Within HSE, Al1 Fe1 La2 O6 (I4/m, No. 87) (+3% (001) biaxial strain) (remark: not the ground state) is found to have a strain normal to the (001) plane of -2.082 %.

Within r²SCAN, RbP3 (I4/mcm) is found to have a lattice constant a of 7.847 Å, a lattice constant c of 8.844 Å, a density of 2.176 g/cm³ and a mean distance to the nearest neighbour of 2.373 Å.